Compound	Symmetry	Functional	Result
cubic europium platinum germanide EuPtGe	P2_13, #198	r²SCAN	magnitude of the spin contribution to the europium magnetic moment in the presence of SOC 6.77 Bohr magnetons; total spin moment M_spin with spin–orbit coupling (SOC) 6.92 μB per formula unit
monoclinic calcium bismuth nickel oxide Ca2BiNiO6	P2_1/m, #11	r2SCAN+U	magnitude of the spin contribution to the nickel magnetic moment in the presence of SOC 1.30 Bohr magnetons; total spin moment M_spin with spin–orbit coupling (SOC) 1.00 μB per formula unit